IrInSn [F4̄3m], 193Ir Mössbauer parameters by r2SCAN meta-GGA -> isomer shift at Ir nuclei with respect to a metallic Ir absorber 0.12 mm/s, iridium quadrupole splitting Δ 0.00 mm/s